Calculated properties

| Compound | Symmetry | Method | Elastic shear modulus [GPa] | Young's modulus (Y) [GPa] | Poisson ratio (ν) | ρ_calc [g/cm³] | Bulk modulus of elasticity [GPa] | Universal anisotropy |
|---|---|---|---|---|---|---|---|---|
| CaRbSb | #129 | r2SCAN+rVV10 | 10.3 | 26.4 | 0.29 | 3.40 | 20.5 | 1.0 |